Computed values

| Compound | Case | Theory | Shortest C–Mo bond length between adsorbate and surface [Å] | Shortest O–Mo bond length between adsorbate and surface [Å] | d(C–H) in the adsorbate [Å] | d(C–O) in the adsorbate [Å] | d(O–H) in the adsorbate [Å] |
|---|---|---|---|---|---|---|---|
| CH2OH on F-precovered Mo(321) (10.8 F/nm²) | lateral cell area: 1.11 nm² | rev-vdW-DF2 | 2.32 | 2.19 | 1.10 | 1.47 | 0.98 |